Simulation summary

Task: estimate the DFT (PBE) result for CuAgAl [Pmmm].
Answer: atomic volume 18.5 Å³ per atom